First-principles data

[r2SCAN+rVV10] Cs2Pb2Se3 (space group C2/c): atomic volume = 36.4 Å³/atom
[DFT (r2SCAN)] U₂Mo₃Ge₄ (uranium molybdenum germanide) (space group P2₁/c): E_form = -0.33 eV atom⁻¹